The (10-10) facet of MAX-phase V<sub>2</sub>GaC (12.6 Å thick) was studied in MS1 (remark: doubtful: it includes the strain energy of another functional's geometry), where its surface energy equals 3.08 J/m^2.

The (010) facet of Nb<sub>5</sub>Mo [Cmmm, No. 65] (6.8 Å thick) was studied in DFT (PBEsol), where its surface energy equals 2.44 J/m^2.

Within r2SCAN meta-GGA, the (110) facet of MgHf<sub>2</sub>S<sub>4</sub> [C2/m, No. 12] (10.2 Å thick) is found to have a surface energy of 0.82 J/m^2.

Within WC, the (010) facet of Au<sub>3</sub>In<sub>5</sub>Sb [Imm2, No. 44] (7.0 Å thick) (remark: doubtful: it includes the strain energy of another functional's geometry) is found to have a surface energy of 0.68 J/m^2.

Within DFT (PBEsol), the (101) surface of GdNbO4 [I41/a] (14.2 Å film) is found to have a surface energy of 1.06 J/m^2.

The (100) facet of Y<sub>3</sub>Pd<sub>2</sub> [P4/mbm, No. 127] (11.5 Å thick) was studied in optB88-vdW (remark: doubtful: it includes the strain energy of another functional's geometry), where its surface energy equals 1.33 J/m^2.

Within r2SCAN meta-GGA, the (010) facet of URuB<sub>4</sub> [Cmmm, No. 65] (9.3 Å thick) is found to have a surface energy of 2.89 J/m^2.

Within PBEsol+D3(BJ), the (110) facet of Ba<sub>2</sub>ZnIn [Fm-3m, No. 225] (14.5 Å thick) (remark: doubtful: it includes the strain energy of another functional's geometry) is found to have a surface energy of 0.69 J/m^2.

Within HSE06 hybrid DFT, the (110) facet of Sr<sub>5</sub>MgIn<sub>4</sub> [P4/mmm, No. 123] (11.4 Å thick) (remark: doubtful: it includes the strain energy of another functional's geometry) is found to have a surface energy of 0.54 J/m^2.

The (11-20) facet of SrMg<sub>2</sub>H<sub>6</sub> [P-31m, No. 162] (10.2 Å thick) was studied in PET-OMat-S+D3(BJ) (machine-learned potential) (remark: doubtful: the cells may differ in a second way, such as a distortion that only some of them made, so their differences needn't come from the stated change), where its surface energy equals 0.60 J/m^2.

Within DFT (PBEsol), the (11-20) facet of CaAu<sub>2</sub>AgZn<sub>2</sub> [P-3m1, No. 164] (8.9 Å thick) is found to have a surface energy of 1.07 J/m^2.

The (110) facet of VIrCuGa [F-43m, No. 216] (18.9 Å thick) was studied in PET-OMat-S (machine-learned potential), where its surface energy equals 1.57 J/m^2.